In₃AlO₄Cl₄ (space group Fmm2) by rVV10 => electron effective mass 0.32 m_e
TiHfPb₂O₆ (space group Cm) by r2SCAN meta-GGA => electron effective mass 0.41 m_e
AlInSc₂N₄ (space group P2/m) by r2SCAN meta-GGA => electron effective mass 0.53 m_e
PtSnZr₂S₈ (space group P3m1) by TM => electron effective mass 0.64 m_e
Cu₂GeS₂Te (space group Imm2) by HSE06 hybrid DFT => electron effective mass 0.26 m_e
Ge2As2O (space group Cmc21) by vdW-DF3-opt2 => electron effective mass 0.26 m_e
ZnLiCsSe₂ (space group I4̄m2) by rSCAN => electron effective mass 0.22 m_e
Cd₂KCsCl₄Br₂ (space group I4/mmm) by AM05 => electron effective mass 0.21 m_e